DFT results

hexagonal hafnium silver antimonide Hf$_{6}$AgSb$_{2}$ (#189), (10-10)-oriented surface, 6.7 Å film by r²SCAN → vacuum work function 4.07 eV
tetragonal intermetallic Ag$_{4}$Cu$_{3}$ (#107), (100)-oriented surface, 7.1 Å film by r2SCAN+SOC → vacuum work function 4.25 eV
intermetallic SrPtIn, (001) slab, about 14 Å thick (on the ordered crystal's own axes) by PBEsol → vacuum work function 3.66 eV
CaMgAl (P-62m), (10-10) surface, 6.8 Å film by HSE03 → vacuum work function 2.92 eV